Simulation summary

Task: estimate the hybrid DFT (HSE06) result for Fe2HfO5 (Cmcm).
Answer: computed Eg (direct) 3.80 eV

Q: What does hybrid DFT (HSE06) give for orthorhombic Li5NaS3 (Imm2, #44)?
A: The computed Eg (direct) is 4.61 eV.

Task: estimate the hybrid DFT (HSE06) result for alpha-aluminum orthoarsenate.
Answer: computed Eg (direct) 6.34 eV

Task: estimate the hybrid DFT (HSE06) result for delafossite CuLaO2.
Answer: computed Eg (direct) 3.94 eV

Q: What does hybrid DFT (HSE06) give for monoclinic O5Ru2 (C2/c, #15)?
A: The computed Eg (direct) is 1.18 eV.

Q: What does r2SCANh give for Ba2Ag2PbBi2Te4 (R-3m)?
A: The computed Eg (direct) is 0.33 eV, the crystal density is 6.69 g cm⁻³ and the formation energy ΔEcp relative to the most competing phases is 59 meV per atom.

Q: What does DFT (r2SCAN) give for triclinic NaO5Pb3Pm (P-1, #2) (remark: 4f levels left out)?
A: The computed Eg (direct) is 2.63 eV.

Q: What does hybrid DFT (HSE06) give for monoclinic Cu20Fe2O13 (C2, #5)?
A: The computed Eg (direct) is 2.02 eV, the crystal density is 5.57 g cm⁻³ and the formation energy ΔEcp relative to the most competing phases is 34 meV per atom.